hybrid DFT (HSE06) predicts that Zr_i^{×} in ZrTi2O6 [C2, No. 5] (36-atom supercell) has a theoretical max. energy gap near EF of 3.852 eV and a theoretical E_LUMO − E_HOMO of 0.794 eV.
DFT (PBEsol) predicts that Ba2Mg2PbGe [Imma, No. 74] has an electronic DOS in a window of about ±0.4 eV centered on the Fermi energy of 0.238 states/eV per atom, a Voigt–Reuss–Hill shear modulus of 21.52 GPa, a Young's modulus (Voigt–Reuss–Hill average) of 52.89 GPa, a highest zone-center phonon frequency of the computed cell of 243.9 cm⁻¹, an alloy formation enthalpy from the P4/nmm parent compounds BaMgPb and BaMgGe of 16.75 meV/atom and a Poisson's ratio (Hill) of 0.229.
DFT (r2SCAN) predicts that a (100) slab of Rb2AgAuH6 [I4/mmm, No. 139] (t_film = 5.8 Å) has an ionization potential of 4.83 eV.
DFT (r2SCAN) gives Mo_Tc in LiCa2TcH6 [Fm-3m, No. 225] (site fraction 1/4) a net spin magnetic moment per cell of 1 μ_B.
hybrid DFT (HSE06) gives Pt8Cu3Ag [P-4m2, No. 115] (remark: doubtful: it includes the strain energy of another functional's geometry) a ΔEf of 0.07 eV per atom.
HISS predicts that a (10-10) slab of Hf6ZnSn2 [P-62m, No. 189] (t_film = 19.8 Å) has a theoretical band gap Eg of 0.00 eV.
PBEsol+SOC gives TiNbMnRu [F-43m, No. 216] an electronic DOS in a window of about ±0.2 eV centered on the Fermi energy of 0.329 states/eV per atom.
DFT (r2SCAN) gives a slab cut parallel to the (10-10) plane of Sr6Pt2Pd (thickness ≈ 13 Å, indices referred to the ordered cell, Cu substituted for the outermost Pt) a work function of 2.68 eV.
DFT (r2SCAN) gives W_Cr (site 3 of 3) in Ba5Cr5O14 [P-3m1, No. 164] (site fraction 1/5) (remark: not the ground state) a unit-cell edge length a of 5.774 Å, a lattice parameter c of 12.14 Å, a ⟨d⟩ from the doped site to its 4 NNs of 1.836 Å and a change in cell volume per atom of 3.150 %.
SCAN+rVV10 predicts that a (100) slab of ordered AlP0.8Sb0.2 [I-4, No. 82] (t_film = 17.7 Å) has an ionization potential of 5.21 eV.
hybrid DFT (HSE06) gives K substituting for Cs (site 3 of 4) in Cs2PbO2 [P-1] (1 in 16) a theoretical max. energy gap near EF of 2.689 eV and a theoretical E_LUMO − E_HOMO of 2.689 eV.
v2-sregTM gives LaPd2Sn2 [C2/m, No. 12] an electronic DOS in a window of about ±0.2 eV centered on the Fermi energy of 0.528 states/eV per atom.
DFT-LDA gives Ag_Hg (site 2 of 4) in ordered HgS0.125Te0.875 [Fmm2, No. 42] (site fraction 1/16) a theoretical E_LUMO − E_HOMO of 0.000 eV.
DFT (PBEsol) gives Cs2TeCl4I2 [I4/mmm, No. 139] a bulk modulus K of 11 GPa.
hybrid DFT (HSE06) predicts that Li_Ag in EuAg4In8 [C2/m, No. 12] (site fraction 1/8) has an electronic DOS in a window of about ±0.4 eV centered on the Fermi energy of 0.305 states/eV per atom, a spin polarization P close to the Fermi level of 0.63 %, a net spin magnetic moment per cell of 14.23 μ_B and a largest local spin magnetic moment μ_spin of 7.033 μ_B.
r2SCAN+rVV10 gives Al_Ge^{×} in Y3PtAl3Ge2 [P-62m, No. 189] (27-atom supercell) an electronic DOS in a window of about ±0.4 eV centered on the Fermi energy of 0.353 states/eV per atom.
hybrid DFT (HSE06) predicts that v_Ba^{×} in BaFeCoP2 [I-4m2, No. 119] (25-atom supercell) has an electronic DOS in a window of about ±0.4 eV centered on the Fermi energy of 0.212 states/eV per atom.
r2SCAN+D4 predicts that Ag substituting for Zn in Hg4ZnSe5 [I-4m2] (1 in 5) has a theoretical E_LUMO − E_HOMO of 0.000 eV.
WC gives Zn_Pt (next to 4 Fe and 8 Pd) in Fe3Pt2Pd3 [P-4m2, No. 115] (with 25% zinc) an electronic DOS in a window of about ±0.4 eV centered on the Fermi energy of 0.872 states/eV per atom, a spin polarization P close to the Fermi level of -51.15 %, a net spin magnetic moment per cell of 20.12 μ_B and a largest local spin magnetic moment μ_spin of 2.981 μ_B.
GW (G0W0 from r2SCAN) predicts that Ruddlesden–Popper Ba3Sn2O7 has a theoretical max. energy gap near EF of 3.773 eV and a theoretical E_LUMO − E_HOMO of 3.773 eV.
N12 predicts that a (001) slab of ordered Mg0.5Zn0.5SiO3 [C2/c, No. 15] (t_film = 5.0 Å) (remark: doubtful: it includes the strain energy of another functional's geometry) has a γ_surf of 1.20 J/m².
DFT (PBEsol) predicts that the (10-10) surface of Y6GaSb2 [P-62m] (21.2 Å film) has an electronic DOS in a window of about ±0.2 eV centered on the Fermi energy of 1.442 states/eV per atom.
PBEsol+SOC gives a (110) slab of WCr3 [Fm-3m, No. 225] (t_film = 6.2 Å) (remark: doubtful) a γ_surf of 3.53 J/m².
DFT (PBEsol) predicts that LaOs2GaCuC [P4mm, No. 99] has an electronic DOS in a window of about ±0.4 eV centered on the Fermi energy of 0.458 states/eV per atom and an alloy formation enthalpy from the P4/mmm parent compounds LaOs2Ga2C and LaOs2Cu2C of -73.24 meV/atom.